First-principles data

1. CaGaI3 (C2/m), neutral Ga vacancy, 30-atom cell: mBJ calculated widest gap near the Fermi level 3.410 eV, calculated gap between filled and empty levels 0.000 eV
2. Ir2PdZn4 (I4/mmm): OFR2 density of states within about 0.4 eV of the Fermi level 0.253 states/eV per atom
3. Ti$_{2}$CrCN$_{2}$(001) surface (Immm, #71), d$_{slab}$ = 13.3 Å: PBEsol net moment 0.33 μB per atom
4. RbHSeO$_{4}$ (P1, #1), neutral vacant hydrogen site (site 2 of 3), simulation box of 42 atoms: r2SCAN net spin moment of the cell 1 μB, largest spin moment on one atom 0.544 μB
5. LaYAgAl(110) surface (P4mm, #99), d$_{slab}$ = 10.1 Å: HSE06 (remark: doubtful: it includes the strain energy of another functional's geometry) surface energy 1.00 J/m²
6. WRh5 (P-62m): rMS-RPBEl calculated band gap 0.00 eV
7. Ce5Fe2B6 (R-3m): r²SCAN+rVV10 (remark: doubtful: this method may have relaxed the cell to another structure than the given one) density of states within about 0.4 eV of the Fermi level 0.959 states/eV per atom
8. Ta$_{2}$Te$_{3}$ (P2$_{1}$/m, #11): PBEsol density of states within about 0.4 eV of the Fermi level 0.405 states/eV per atom